DFT results

* IrCoNiAl3 [Amm2], neutral Co vacancy, 24-atom cell, from the pure elements: PET-OMat-S (machine-learned potential) formation energy 0.81 eV
* GaGe2Sb [I-42d, tetragonal], neutral Ga-on-Ge antisite (GaGe), 32-atom cell, from the pure elements: DFT (r2SCAN) formation energy 0.02 eV
* Hf2TiGe2 [P4/mbm, tetragonal], neutral Hf-site vacancy (VHf), 30-atom cell, from the pure elements: r2SCAN+SOC (remark: doubtful: it includes the strain energy of another functional's geometry) formation energy 3.26 eV
* SrSc2In3 [P4/mmm], neutral Sc-on-In antisite (13-fold site), 24-atom cell, from the pure elements: PET-MAD-S 1.6 (machine-learned potential) formation energy 1.44 eV
* LaRh2P2 [P3221, trigonal], neutral Rh self-interstitial (Rh_i), 30-atom cell, from the pure elements: PET-MAD-S 1.6 (machine-learned potential) formation energy 0.46 eV
* LaSc2Ga2 [I4/mmm], neutral La vacancy, 25-atom cell, from the pure elements: MACE-MPA-0 (machine-learned potential) formation energy 3.55 eV
* Ru2Rh3CoAl6 [I4/mmm], neutral Ru-on-Al antisite (next to 4 Rh and 4 Ru), 24-atom cell, from the pure elements: hybrid DFT (HSE06) (remark: doubtful: it includes the strain energy of another functional's geometry) formation energy 2.48 eV
* Sc3Pd12Sn [P4/mmm, tetragonal], neutral Pd-site vacancy (VPd) (site 5 of 5), 32-atom cell, from the pure elements: DFT (r2SCAN) formation energy 1.40 eV